DFT results

According to r2SCAN, interstitial In in amorphous Zn2SiO4 (charge +1, mean over cells' lowest sites) (remark: this method missed its lab check; a learned potential made the glass) has a nearest-neighbor distance of In of 2.19 Å. At the r2SCAN level, interstitial In in amorphous Ga2O3 (charge +1, mean over cells' lowest sites) (remark: this method missed its lab check; a learned potential made the glass; charge or spin leaves the guest in some cells) shows a nearest-neighbor distance of In of 2.14 Å.